## MgCd₂Zn₃Te₆ (Pmm2, no. 25), neutral Zn vacancy (site 2 of 3), 24-atom supercell, referenced to the pure elements
PET-OMat-S (machine-learned potential) results
ΔEf: 2.27 eV

## Cu₃SbTe₃S (Cm, no. 8)
PET-OMat-S (machine-learned potential) results
ΔH_mix relative to Cu₃SbS₄ (I-42m) and Cu₃SbTe₄ (I-42m): 10.44 meV per atom